Within PBEsol, La3Au3AsP2H3 in R3 is found to have an elastic constant C33 of 111.5 GPa, an elastic constant C44 of 58.30 GPa, a Poisson's ratio (Hill average) of 0.267, a longitudinal speed of sound in a polycrystal of 4.203 km/s, a transverse speed of sound in a polycrystal of 2.371 km/s and an elastic Debye temperature of 303.1 K.
Within PBEsol, TlNiAlF6 in P312 (+2.4% biaxial strain in the (0001) plane) is found to have a largest spin moment on one atom of 1.652 μB, an energy relative to the unstrained cell of 5.656 meV/atom and a mean in-plane stress, positive in tension of 2.530 GPa.
Within PBEsol, CrCo3S4 in P-43m is found to have a formation energy of -0.55 eV/atom.
Within PBEsol, Ni5AuIn2 in I4/mmm (on the lattice of CoNi5In2) is found to have a mean distance to the nearest neighbour of 2.604 Å and a mean distance from the Au site to its 12 nearest neighbours of 2.606 Å.
Within MACE-MPA-0 (machine-learned potential), CeSn in I41/amd is found to have a formation energy of -0.57 eV/atom.
CsRb2ReO4 in P-421m was studied in vdW-DF2, where its formation energy equals -1.99 eV/atom.
Within CHGNet 0.3.0 (machine-learned potential), Y2CrAlO6 in P4/mmm (remark: not the ground state) is found to have a volume of 10.9 Å³/atom.
TiRh2Al in Fm-3m (on the lattice of TiCo2Al) was studied in PBEsol, where its bulk modulus equals 392 GPa.
Within r2SCAN, Sc2AsTe in R-3m is found to have a volume of 22.9 Å³/atom.
TiC in P63/mmc was studied in SCAN, where its density of states within about 0.2 eV of the Fermi level equals 0.239 states/eV per atom and its mean Fermi velocity equals 4.463 10⁵ m/s.
Within rev-vdW-DF2, FeNbGe2 in Pmmn (spins parallel) is found to have a largest spin moment on one atom of 2.456 μB.
L10 FePt in P4/mmm was studied in PBEsol+DMFT, where its largest lasting moment of a d shell in the paramagnet equals 2.547 μB and its largest instantaneous moment of a d shell equals 2.791 μB.